When the neutral Ti vacancy (VTi) in tetragonal PbTiO3 (lead titanate) (P4mm) (30-atom cell) is calculated with PBE, the theoretical E_gap (HOMO-LUMO) is 0.757 eV.
When triclinic SnGe4Si (P1) is calculated with PBE+D3, the theoretical E_gap (HOMO-LUMO) is 0.069 eV.
We ran PBE+D3(BJ) on BiSb3SeTe5 (Cm) and found that its theoretical E_gap (HOMO-LUMO) is 0.165 eV.
When Hf2Sn2S3Se5 (Pm) is calculated with LDA, the theoretical E_gap (HOMO-LUMO) is 0.000 eV.
When monoclinic In3PAsSb (Cm) is calculated with PBEsol, the theoretical E_gap (HOMO-LUMO) is 0.000 eV.
When As substituting for S (site 1 of 4) in HfSSe (Pm) (12.5% As) is calculated with rVV10, the theoretical E_gap (HOMO-LUMO) is 0.000 eV.
We ran PBEsol on Si substituting for As (next to 3 Ga and 1 In) in In2GaP2As (P3m1) (16.7% Si) and found that its theoretical E_gap (HOMO-LUMO) is 0.000 eV.
We ran PBEsol on a neutral native Zn interstitial (Zn_i) in trigonal ZnCdSe2 (P3m1) (32-atom cell) and found that its theoretical E_gap (HOMO-LUMO) is 0.000 eV.
When a neutral native Sn interstitial (Sn_i) in monoclinic SnMgO2 (Pm) (24-atom cell) is calculated with PBE+D3(BJ), the theoretical E_gap (HOMO-LUMO) is 0.324 eV.
When Cd4Se3Te (P3m1) is calculated with BLYP+D3(BJ), the theoretical E_gap (HOMO-LUMO) is 0.159 eV.
We ran PBEsol on the neutral Te vacancy (VTe) (site 2 of 5) in trigonal Bi4P2Te5Se (P3m1) (36-atom cell) and found that its theoretical E_gap (HOMO-LUMO) is 0.000 eV.
We ran PBEsol on a neutral Sn interstitial in HgSnNP (P3m1) (36-atom cell) and found that its theoretical E_gap (HOMO-LUMO) is 0.000 eV.
When a neutral Ge vacancy (next to 1 Ge and 3 Si) in Ge3Si (P63mc) (32-atom cell) is calculated with GFN1-xTB (tight binding), the theoretical E_gap (HOMO-LUMO) is 0.000 eV.
When monoclinic TiHfSe4 (Pc) is calculated with PBE, the theoretical E_gap (HOMO-LUMO) is 0.065 eV.
When P at the Te position (PTe) (next to 3 Pt) in trigonal Pt3HfSe4Te4 (P3) (1 in 12) is calculated with PBEsol, the theoretical E_gap (HOMO-LUMO) is 0.000 eV.
When vanadium at the W position in orthorhombic MoW2Si6 (C222) (1 in 8) is calculated with WC, the theoretical E_gap (HOMO-LUMO) is 0.000 eV.